First-principles data

Compound & Symmetry & Theory & Remark & Formation energy per atom [eV atom⁻¹] \\
\hline
orthorhombic Pb2GeSeTe2 & #44 & DFT-PBEsol & - & -0.3 \\
monoclinic In2AlGaO6 & #8 & DFT (LDA) & doubtful: it includes the strain energy of another functional's geometry & -2.2 \\
monoclinic Sr2La2O2S3 & #12 & optB86b-vdW & doubtful: it includes the strain energy of another functional's geometry & -2.8 \\
orthorhombic AgCuAu2 & #25 & PET-OMAD-S (machine-learned potential) & - & 0.0 \\
triclinic Cs2KRbAgAuP2 & #1 & AM05 & - & -0.3 \\
orthorhombic Ca2VO3 & #71 & DFT-r2SCAN & - & -2.9 \\
tetragonal Mg4Cu3Ga & #123 & SevenNet-l3i5 (machine-learned potential) & - & -0.1 \\
monoclinic Nb2S5 & #12 & DFT (LDA) & doubtful: it includes the strain energy of another functional's geometry & -0.7 \\
C15 Cr2Zr & Fd-3m & optPBE-vdW & - & 0.0 \\
trigonal MgZn7S7Se & #156 & DFT (LDA) & doubtful: it includes the strain energy of another functional's geometry & -0.9 \\
tetragonal HfTiSi & #129 & DFT-HSE06 & - & -0.8 \\
Na4BaP2 & R-3m & DFT-r2SCAN & - & -0.7 \\